{"formula": "CoTa2F12·2H2O", "sg": "P-1, No. 2", "xc": "r2SCAN+U+rVV10", "remark": "the magnetic order is undecided", "total magnetic moment per atom [μB per atom]": 0.14}
{"formula": "Ti6Sr2O13", "sg": "C2/m, No. 12", "xc": "r2SCAN+U+rVV10", "total magnetic moment per atom [μB per atom]": 0.00}
{"formula": "CaLaPd6B", "sg": "F-43m", "xc": "r2SCAN", "modulus of rigidity [GPa]": 22, "elastic modulus (E) [GPa]": 62}
{"formula": "Be3TaN3", "sg": "P63/mmc", "xc": "HSE06", "computed Eg [eV]": 0.00}
{"formula": "CuPd8Sb2", "sg": "Immm, No. 71", "xc": "r2SCAN", "volumetric mass density [g cm⁻³]": 10.86, "ΔE vs. competing phases [meV per atom]": 15, "energy of cohesion [eV per atom]": 4.12, "DOS at the Fermi level [per eV per atom]": 0.31}
{"formula": "anti-CdI2-type ditantalum carbide(01-13)", "xc": "r2SCAN", "specific surface energy [J/m^2]": 3.27}
{"formula": "PtNi2Ba3O9", "sg": "P63/mmc, No. 194", "xc": "r2SCAN+U", "V/N [Å³/atom]": 13.9}
{"formula": "Ga2Zn6O9", "sg": "P-31m, No. 162", "xc": "r2SCAN", "volumetric mass density [g cm⁻³]": 6.58, "ΔE vs. competing phases [meV per atom]": 140, "energy of cohesion [eV per atom]": 3.98}
{"formula": "GaIn4As5(11-23)", "sg": "R3m, No. 160", "xc": "r2SCAN+rVV10", "specific surface energy [J/m^2]": 0.82}
{"formula": "Sn5Cu6Li11NaGe", "sg": "P3m1, No. 156", "xc": "r2SCAN", "V/N [Å³/atom]": 15.3}
{"formula": "Lu2W2O9", "sg": "Cmc21", "xc": "r2SCAN", "V/N [Å³/atom]": 12.7}
{"formula": "Au4Pt2Ti12C9", "sg": "P-3m1, No. 164", "xc": "r2SCAN", "incompressibility [GPa]": 200}
{"formula": "Cu2PtSiSe4", "sg": "I-42m", "case": "(110) surface", "xc": "r2SCAN", "specific surface energy [J/m^2]": 0.13}
{"formula": "Ta2BaLi2O7", "sg": "I4/mmm, No. 139", "xc": "r2SCAN", "heat of formation [eV per atom]": -3.03}
{"formula": "Ga4In2SeS5", "sg": "Cc, No. 9", "xc": "r2SCAN+rVV10", "total magnetic moment per atom [μB per atom]": 0.00}
{"formula": "Ir2Hf2La", "sg": "I4/mmm, No. 139", "xc": "r2SCAN", "modulus of rigidity [GPa]": 32, "elastic modulus (E) [GPa]": 89}